1. cubic Mg4AlNbO8 (F-43m), neutral V_Mg defect, 56-site supercell: DFT (r2SCAN) mean outward displacement of first-shell atoms from the defect site 0.136 Å, maximum change in position of a host atom 0.180 Å
2. orthorhombic NbVMo2B4 (Amm2): DFT (r2SCAN) formation energy per atom -0.70 eV atom⁻¹
3. hexagonal BaLaPt8B2 (P6/mmm), neutral C_i defect, relative to the pure elements, supercell of 36 atoms: r2SCAN+D3(BJ) formation energy E_f 3.00 eV
4. tetragonal Cd4MnS5 (I-4): DFT (LDA) maximum spin magnetic moment on a single atom 4.608 μB